Computed values

[HSE] AgLaSSe2Sr (space group #63), V_S (remark: further charges may be stable): transition level above valence band (+2/+1) = 0.89 eV, transition level below conduction band (+2/+1) = 1.42 eV, transition level above valence band (+1/0) = 0.95 eV, transition level below conduction band (+1/0) = 1.36 eV
[HSE] Cs2F6KTi (space group #71), (001) surface plane, outermost layer KTiF4, subsurface F, from the bulk band edges: electron affinity = 0.6 eV